First-principles data

compound & space group & system & method & remark & result \\
\hline
NbCrSe$_{4}$ & - & two-dimensional (2D) nanosheet & PBE & - & electronic DOS in a window of about ±0.2 eV centered on the Fermi energy 0.410 states/eV per atom; spin polarisation in the vicinity of the Fermi level 10.06 %; largest on-site spin moment 2.419 μ_B \\
3C-SiC & F-43m & +1% biaxial strain in the (001) plane & GFN1-xTB (tight binding) & - & softest optical mode frequency at q = 0 (negative if unstable) 673.2 1/cm \\
ZrO2 & Pca21 & -3% biaxial strain in the (001) plane, other dimensions held & WC & doubtful & harmonic mean of the directional hole effective masses 1.466 m₀ \\
NiCuAl2 & P4/mmm & +4.5% biaxial strain in the (001) plane, other dimensions held & PBEsol & - & electronic DOS in a window of about ±0.2 eV centered on the Fermi energy 0.270 states/eV per atom; Fermi-surface average of v$_{F}$ 8.561 10⁵ m/s; strain-induced change in total energy 44.60 meV atom⁻¹; average in-plane stress (tensile positive) 11.77 GPa \\
InAl3P2As2 & Pmm2 & +1.6% uniaxial strain along [100] & GLLB-SC & - & harmonic mean of the directional hole effective masses 0.309 m₀ \\
trigonal ZnMnO$_{2}$ & P3m1 & - & PBE & doubtful: it includes the strain energy of another functional's geometry & heat of formation -1.42 eV atom⁻¹ \\
tetragonal Sn$_{2}$Cs$_{2}$Cl$_{3}$Br$_{3}$ & P4mm & - & PBEsol & - & harmonic mean of the directional hole effective masses 0.148 m₀ \\
trigonal HfKCsF$_{6}$ & P3m1 & - & WC & - & Hill shear modulus 10.53 GPa; Young's modulus (Voigt–Reuss–Hill average) 28.05 GPa; C$_{11}$ 46.78 GPa; C$_{12}$ 23.36 GPa; C$_{13}$ 18.63 GPa \\
monoclinic MoNbAs$_{4}$ & Cm & - & SCAN & - & electronic DOS in a window of about ±0.2 eV centered on the Fermi energy 0.470 states/eV per atom \\
CoMnNiS4 & Imma & - & WC & - & computed electronic band gap 0.00 eV \\
Sn3STe2 & P-3m1 & -2% uniaxial strain along [0001] & SevenNet-0 (machine-learned potential) & without LO-TO splitting & maximum zone-center phonon frequency (no LO-TO splitting) 186 1/cm \\
tetragonal ZnCdEu$_{2}$ & P4/mmm & at 1 GPa & PBEsol & - & unit-cell parameter a 3.680 Å; unit cell dimension c 7.507 Å; density ρ 7.870 g/cc; average nearest-neighbour interatomic distance 3.175 Å; minimum first-shell distance around Cd 3.278 Å; longest center-to-vertex distance in the Cd coordination polyhedron 3.753 Å \\
trigonal ZrSiC$_{2}$ & P3m1 & - & PBE & - & computed electronic band gap 0.88 eV \\
FePtPdNi & R3m & +2% biaxial strain in the (10-10) plane, other dimensions held & vdW-DF-cx & - & computed electronic band gap 0.00 eV \\
Cr2FeRuN & P4/mmm & +1% biaxial strain in the (110) plane & PBEsol & - & lattice strain Δd/d$_{0}$ of the (110) planes -0.684 % \\
monoclinic PtSn$_{2}$S$_{5}$Se & Cm & +3% biaxial strain in the (100) plane & SevenNet-0+D3(BJ) (machine-learned potential) & - & mean atomic volume 21.7 Å³ per atom \\